{"formula": "ditantalum silicide (Ta2Si)", "sg": "I4/mcm, no. 140", "case": "Cd at the Si position (CdSi), substitution level 1/8", "xc": "r²SCAN+SOC", "ΔE_sub [eV]": 3.8}
{"formula": "Ge1 S2 Se4 Sn2", "sg": "C2/m, no. 12", "xc": "DFT (LDA)", "hole effective mass (harmonic mean over directions) [m0]": 0.503}
{"formula": "Nb2 Ta1 Ti1 Zn12", "sg": "I4/mmm, no. 139", "xc": "DFT-PBEsol", "longitudinal sound speed in the polycrystalline material [km s⁻¹]": 5.232, "speed of sound (shear waves, polycrystal) [km s⁻¹]": 2.950, "Debye temperature (elastic) [K]": 400.8}
{"formula": "Co1 Rh1 Sn1 Zn1(110) slab", "sg": "F-43m, no. 216", "case": "8.6 Å slab", "xc": "DFT-PBEsol", "DOS near E_F (about ±0.2 eV) [states/eV per atom]": 0.708, "spin polarization near E_F [%]": -29.06, "largest local magnetic moment (spin contribution) [Bohr magnetons]": 0.605}
{"formula": "Nb1 O4 V1", "sg": "I4_1/a, no. 88", "xc": "DFT-r2SCAN", "E_form [eV per atom]": -2.7}
{"formula": "Al1 Cd1 Sb1 Te1", "sg": "R3m, no. 160", "case": "Bi at the Te position (BiTe), substitution level 1/7", "xc": "DFT-PBEsol", "calculated largest spacing between adjacent energy levels near the Fermi level [eV]": 0.714, "calculated electronic gap between occupied and empty levels [eV]": 0.000}
{"formula": "Sr2Pt4Ga3Sn", "sg": "P-4m2", "case": "neutral Pt vacancy (site 1 of 3), 30-atom cell", "xc": "DFT-PBEsol", "DOS near E_F (about ±0.4 eV) [states/eV per atom]": 0.451}
{"formula": "Mg1 S2 Te1 Zn2(100) slab", "sg": "Imm2, no. 44", "case": "4.0 Å slab", "xc": "TASK", "EA [eV]": 2.1}
{"formula": "SrOsO3", "sg": "C2/m", "case": "(001) surface, 16.4 Å film", "xc": "DFT-r2SCAN", "ionization potential [eV]": 4.2}
{"formula": "Al1 Ca2 Rh1", "sg": "R3m, no. 160", "xc": "DFT-r2SCAN", "E_form [eV per atom]": -0.5}
{"formula": "Ba2 P1 Sb1 Sn1(100) slab", "sg": "P2_1/m, no. 11", "case": "14.7 Å slab", "xc": "N12-SX", "EA [eV]": 2.2}
{"formula": "Ba3 Ge1 O5", "sg": "P-43m, no. 215", "case": "Cs at the Ba position (CsBa), substitution level 1/12", "xc": "DFT-HSE06", "calculated largest spacing between adjacent energy levels near the Fermi level [eV]": 2.607, "calculated electronic gap between occupied and empty levels [eV]": 0.814, "cell spin magnetic moment [Bohr magnetons]": 1, "largest local magnetic moment (spin contribution) [Bohr magnetons]": 0.491}
{"formula": "Al3 Cu1 Ga2 Y3", "sg": "P-62m, no. 189", "xc": "DFT-r2SCAN", "DOS near E_F (about ±0.2 eV) [states/eV per atom]": 0.419}
{"formula": "VMoNbS6", "sg": "Cm", "case": "sheet, 1 layer", "xc": "r²SCAN+D3(BJ)", "mean nearest-neighbour distance [Å]": 2.377, "vertical height h between the lowest and highest atoms [Å]": 3.147, "cell parameter a [Å]": 3.230, "unit-cell parameter b [Å]": 16.74}
{"formula": "Fr2 Ge1 P2", "sg": "Ibam, no. 72", "case": "Nb at the Ge position (NbGe), dopant: Nb, 10%", "xc": "DFT-r2SCAN", "cell spin magnetic moment [Bohr magnetons]": 1, "largest local magnetic moment (spin contribution) [Bohr magnetons]": 0.529}
{"formula": "Er1 Si1 Ti1(001) slab", "sg": "P4/nmm, no. 129", "case": "7.5 Å slab", "xc": "DFT-PBEsol", "WF [eV]": 2.8}
{"formula": "Ba5SnS6", "sg": "C2/m", "xc": "PET-OMat-S (machine-learned potential)", "remark": "without LO-TO splitting", "maximum zone-center phonon frequency (no LO-TO splitting) [cm^-1]": 224}
{"formula": "Li1 O4 Rb1 W1(100) slab", "sg": "I-4, no. 82", "case": "11.5 Å slab", "xc": "r²SCAN+D3(BJ)", "surface energy per unit area [J/m^2]": 0.4}
{"formula": "K2 Li2 O4 Pb1", "sg": "C2/m, no. 12", "xc": "DFT-HSE06", "calculated band gap [eV]": 3.1}
{"formula": "Hf3 S9 Te1 Zr2", "sg": "Cm, no. 8", "case": "nanosheet, 2L", "xc": "HSE06+D3", "remark": "doubtful", "ionization potential [eV]": 5.7}
{"formula": "In3 Ir1(001) slab", "sg": "Cmcm, no. 63", "case": "8.7 Å slab", "xc": "DFT-HSE06", "remark": "doubtful: it includes the strain energy of another functional's geometry", "surface energy per unit area [J/m^2]": 0.9}
{"formula": "Al6 Ba1 Pt4", "sg": "P-6m2, no. 187", "xc": "r²SCAN+SOC", "DOS near E_F (about ±0.4 eV) [states/eV per atom]": 0.346}
{"formula": "B19 TiPd", "sg": "Pmma", "xc": "DFT-r2SCAN", "calculated band gap [eV]": 0.0}
{"formula": "Ti3Nb3Ta2C6", "sg": "Pm", "xc": "DFT-PBEsol", "E_form [eV per atom]": -0.7}
{"formula": "Ta1 W3", "sg": "P4/mmm, no. 123", "case": "Nb at the W position (NbW) (next to 8 W), substitution level 1/24", "xc": "DFT-r2SCAN", "ΔE_sub [eV]": 0.0}
{"formula": "Fe1 La1 Si2(001) slab", "sg": "Cmcm, no. 63", "case": "4.0 Å slab", "xc": "DFT-PBEsol", "WF [eV]": 3.7}
{"formula": "Rh2Al5", "sg": "P63/mmc", "case": "Zn substituting for Rh (12-fold site), 1 in 8", "xc": "r²SCAN+SOC", "DOS near E_F (about ±0.4 eV) [states/eV per atom]": 0.242}
{"formula": "Al12 Mn1", "sg": "Im-3, no. 204", "case": "Cd at the Al position (CdAl), substitution level 1/24", "xc": "DFT-r2SCAN", "cell parameter a [Å]": 7.454, "⟨d⟩ from the doped site to its 11 NNs [Å]": 2.833, "relative change in volume per atom [%]": 1.438}
{"formula": "In2 Pt3", "sg": "P6_3/mmc, no. 194", "case": "Ga at the In position (GaIn) (site 2 of 3), substitution level 1/16", "xc": "DFT-r2SCAN", "DOS near E_F (about ±0.4 eV) [states/eV per atom]": 0.205}
{"formula": "Ba2 Hf1 Se4", "sg": "P2_1/m, no. 11", "case": "Na at the Ba position (NaBa) (site 2 of 2), dopant: Na, 25%", "xc": "DFT-r2SCAN", "calculated largest spacing between adjacent energy levels near the Fermi level [eV]": 1.940, "calculated electronic gap between occupied and empty levels [eV]": 0.000}
{"formula": "Ca5 Mg1 Se6", "sg": "P-62m, no. 189", "xc": "PET-MAD-S 1.6 (machine-learned potential)", "E_form [eV per atom]": -2.0}
{"formula": "Cu2 Hf1 In1", "sg": "Fm-3m, no. 225", "xc": "r²SCAN+SOC", "calculated band gap [eV]": 0.0}